First-principles data

We ran r2SCAN+rVV10 on Ta0.54Hf0.25Zr0.21O2.27 glass (remark: a learned potential made the glass; this method failed its lab check; its conductivities tend to be low) and found that its k_AF (T = 300 K) is 0.758 W/m-K and its thermal diffusivity κ/(ρc) at room temperature is 0.323 mm²/s.
We ran r2SCAN+rVV10 on Hf0.9Y0.1Ox glass (remark: a learned potential made the glass; this method failed its lab check; its conductivities tend to be low) and found that its k_AF (T = 300 K) is 0.883 W/m-K and its thermal diffusivity κ/(ρc) at room temperature is 0.342 mm²/s.
When silicon magnesium oxynitride glass (Si0.68Mg0.32O0.84N0.56) is calculated with r2SCAN+rVV10 (remark: a learned potential made the glass; this method failed its lab check; its conductivities tend to be low), the k_AF (T = 300 K) is 1.16 W/m-K and the thermal diffusivity κ/(ρc) at room temperature is 0.542 mm²/s.
We ran r2SCAN+rVV10 on amorphous Sn56Zn23In21 oxide (remark: a learned potential made the glass; this method failed its lab check; its conductivities tend to be low) and found that its k_AF (T = 300 K) is 0.781 W/m-K and its thermal diffusivity κ/(ρc) at room temperature is 0.314 mm²/s.